Calculated properties

| Crystal | Functional | Remark | E_a relative to separately adsorbed reactants [eV] |
|---|---|---|---|
| the reaction cyclo[C(CC)CCC(CH2)CHCH]* + O* → cyclo[C(CC)CCC(CH)CHCH]* + OH* on Ru(10-15) | r2SCAN+rVV10//rev-vdW-DF2 | the same calculation in rev-vdW-DF2 missed its lab check | 2.10 |